Task: estimate the DFT (r2SCAN) result for the (Al_Ga + Zn_Ga) complex in indium gallium zinc oxide (P2/m) (row-ordered Ga/Zn, charge state -1) (remark: such values missed their lab check).
Answer: O 1s XPS binding energy shift from the pristine host (initial-state approximation, one atom 1.2 Å away from the defect center) -0.78 eV, O 1s XPS binding energy shift from the pristine host (initial-state approximation, one atom 1.4 Å away from the defect center) -1.12 eV, initial-state O 1s core-level shift (CLS) in binding energy vs. pristine bulk, mean over 4 atoms 2.7 Å from the defect centre -0.67 eV, O 1s XPS binding energy shift from the pristine host (initial-state approximation, one atom 3.3 Å away from the defect center) -0.60 eV and O 1s XPS binding energy shift from the pristine host (initial-state approximation, one atom 3.4 Å away from the defect center) -0.55 eV